{"formula": "ordered GeS0.5Se0.25Te0.25", "sg": "Pm, No. 6", "case": "freestanding sheet, 1 layer", "xc": "rev-vdW-DF2", "remark": "doubtful", "electron affinity [eV]": 3.9}
{"formula": "Ge2SSe", "sg": "Pmn21", "xc": "rev-vdW-DF2", "a-axis lattice constant [Å]": 3.789, "b-axis lattice constant [Å]": 10.81, "c [Å]": 4.350}
{"formula": "Al", "case": "(0 0 1) facet, 10.1 Å film", "xc": "r²SCAN", "workfunction [eV]": 4.4, "observed": "work function 4.41 eV (fcc, (001) face)"}
{"formula": "PtPd3Ni2Si3", "sg": "Amm2", "case": "neutral Pd vacancy (site 2 of 2), 36-atom cell, from the pure elements", "xc": "PBEsol", "defect formation energy [eV]": 1.8}
{"formula": "C3GeSi8", "sg": "P3m1, No. 156", "case": "neutral missing Si atom (v_Si) (site 8 of 8), 36-atom cell, from the pure elements", "xc": "PBEsol", "remark": "doubtful", "defect formation energy [eV]": -0.2}
{"formula": "GeSi3Sn2", "sg": "Cm, No. 8", "xc": "PW91", "average volume per atom [Å³ per atom]": 26}
{"formula": "B33 ZrNi", "sg": "Cmcm", "case": "(010) surface, 15.0 Å film", "xc": "PET-OMat-S (machine-learned potential)", "specific surface energy [J/m2]": 1.3}
{"formula": "CaH4Rb2", "case": "film with its surfaces parallel to the (001) planes, about 15 Å thick", "xc": "HSE06", "calculated energy band gap [eV]": 4.0}